{"formula": "Cd2K2STeSe", "sg": "Cm, monoclinic", "xc": "DFT-r2SCAN", "theoretical minimum vertical band gap [eV]": 1.791}
{"formula": "Ga6P2AsSb3", "sg": "P3m1", "case": "on the lattice of Al6P2AsSb3", "xc": "DFT-PBEsol", "B0 [GPa]": 57}
{"formula": "Ga2In", "sg": "I4/mmm, tetragonal", "xc": "DFT-HSE06", "remark": "doubtful: it relaxed to a cell whose proportions differ from the given one's by over 8%", "elastic modulus C44 [GPa]": 7.22}
{"formula": "Al5CuAgNi", "sg": "P3m1, trigonal", "xc": "OFR2", "atomic volume [Å³/atom]": 14.8}
{"formula": "PuGe", "sg": "Pnma", "xc": "DFT-PBEsol", "remark": "doubtful", "c-axis length [Å]": 5.255}
{"formula": "neptunium diboride", "sg": "P6/mmm, hexagonal", "xc": "DFT-r2SCAN", "remark": "doubtful", "polycrystalline shear modulus in the Voigt-Reuss-Hill approximation [GPa]": 176.2, "E_Hill [GPa]": 370.9, "elastic modulus C11 [GPa]": 329.4, "elastic modulus C12 [GPa]": -11.78, "elastic modulus C13 [GPa]": 61.11, "elastic modulus C33 [GPa]": 383.3}
{"formula": "RuIrNi2Cu8", "sg": "I4/mmm", "xc": "DFT-PBEsol", "atomic volume [Å³/atom]": 11.6}
{"formula": "GaNiPtCo", "sg": "P4/nmm, tetragonal", "xc": "DFT-PBEsol", "lowest zone-center optical phonon frequency (negative if imaginary) [cm^-1]": 78.46}
{"formula": "Ni3CoHf2Si4", "sg": "Cm, monoclinic", "case": "+2.25% shear, axes [001] and [010]", "xc": "PET-OMAD-S (machine-learned potential)", "energy relative to the unstrained structure [meV/atom]": 1.481, "shear stress τ [GPa]": 1.604}
{"formula": "Zr2Nb2Cr6CoNi", "sg": "P2/m", "xc": "MACE-MPA-0 (machine-learned potential)", "remark": "without LO-TO splitting", "highest Γ-point phonon frequency [cm^-1]": 288}
{"formula": "Mn2V2Cr3Ru", "sg": "Pmmm", "xc": "MACE-MPA-0 (machine-learned potential)", "enthalpy of formation [eV atom⁻¹]": -0.04}
{"formula": "CoMnVGe", "sg": "P4mm, tetragonal", "xc": "TM", "N(E) within ~0.2 eV of EF [states/eV per atom]": 0.775, "Fermi-surface average of vF [10⁵ m/s]": 2.175}
{"formula": "Co2PtAl5", "sg": "I4/mmm, tetragonal", "xc": "DFT-HSE06", "remark": "without LO-TO splitting", "highest Γ-point phonon frequency [cm^-1]": 390}
{"formula": "Co3B", "sg": "I-42m", "xc": "MACE-MPA-0 (machine-learned potential)", "lowest zone-center optical phonon frequency (negative if imaginary) [cm^-1]": -77.75}
{"formula": "SnHf4S4Se6", "sg": "P3m1, trigonal", "case": "uniaxial strain ∥ [1-100]: +3%", "xc": "rev-vdW-DF2", "atomic volume [Å³/atom]": 24.5}
{"formula": "CaB2S4", "sg": "I4/m", "xc": "DFT-HSE06", "remark": "doubtful: it includes the strain energy of another functional's geometry", "enthalpy of formation [eV atom⁻¹]": -0.95}
{"formula": "Al4Nb2Lu", "sg": "I4/mmm, tetragonal", "case": "(001) biaxial strain, ε∥ = +3%, ε⊥ = 0", "xc": "DFT-r2SCAN", "average nearest-neighbor distance [Å]": 2.776, "minimum distance from Lu to its nearest neighbors [Å]": 3.036, "maximum first-shell bond length around lutetium [Å]": 3.770}
{"formula": "FeLuNO", "sg": "P4/mmm, tetragonal", "xc": "DFT-r2SCAN", "remark": "doubtful", "polycrystalline shear modulus in the Voigt-Reuss-Hill approximation [GPa]": 90.78, "E_Hill [GPa]": 230.6, "elastic modulus C44 [GPa]": 66.50, "ν_VRH": 0.270, "polycrystalline longitudinal sound velocity [km s⁻¹]": 5.608, "vt (polycrystal) [km s⁻¹]": 3.147}
{"formula": "InGeSb", "sg": "Cm", "xc": "DFT-r2SCAN", "N(E) within ~0.2 eV of EF [states/eV per atom]": 0.369}
{"formula": "AgRb2Br7", "sg": "I4/mmm, tetragonal", "xc": "MS1", "atomic volume [Å³/atom]": 37.8}
{"formula": "Al2Mn3PdZr2", "sg": "P3m1, trigonal", "case": "+0.8% isotropic strain within the (10-10) plane", "xc": "DFT-r2SCAN", "remark": "doubtful", "atomic volume [Å³/atom]": 17.5}
{"formula": "Al8Fe4Zr", "sg": "I4/mmm, tetragonal", "case": "pressurized to 5 GPa", "xc": "MACE-MPA-0 (machine-learned potential)", "polycrystalline shear modulus in the Voigt-Reuss-Hill approximation [GPa]": 90.15, "E_Hill [GPa]": 225.8, "elastic modulus C11 [GPa]": 299.8, "elastic modulus C12 [GPa]": 44.07, "elastic modulus C13 [GPa]": 84.33, "elastic modulus C33 [GPa]": 353.5}
{"formula": "Sb4Se3Te3", "sg": "R-3m", "xc": "HSE06+D3(BJ)", "theoretical minimum vertical band gap [eV]": 0.212}
{"formula": "ordered Cd0.5Hg0.5S0.75Se0.25", "sg": "Pm, monoclinic", "xc": "DFT (LDA)", "atomic volume [Å³/atom]": 24.6}